Computed values

[r2SCAN+U] CuFeTeO6 (P42nm): electron DOS effective mass = 0.81 m_0, effective conduction band density of states (300 K) = 1.8e+19 per cm³, energy separation to the next conduction band of the same spin = 0.00 eV, E_CBM(opposite spin) − E_CBM = 1.64 eV, hole effective mass = 2.2 m_0, hole DOS effective mass = 2.3 m_0
[DFT (r2SCAN)] La7Co2Ag2 (Imm2): V/N = 29 Å³ per atom
[r2SCAN+rVV10] Fr2AmBr4 (I4/mmm, no. 139): electron DOS effective mass = 0.20 m_0, effective conduction band density of states (300 K) = 2.3e+18 per cm³, energy separation to the next conduction band of the same spin = 0.13 eV, E_CBM(opposite spin) − E_CBM = 0.11 eV, hole effective mass = 3.3 m_0, hole DOS effective mass = 4.1 m_0
[r2SCAN+rVV10] SrPdZrTe3 (P2_1/m, no. 11): Im ε_inter at ħω = 0.5 eV = 1.9, Im ε_inter at ħω = 0.75 eV = 2.1, Im ε_inter at ħω = 1 eV = 3.6, Im ε_inter at ħω = 1.25 eV = 5.8, Im ε_inter at ħω = 1.5 eV = 5.7, Im ε_inter at ħω = 2 eV = 11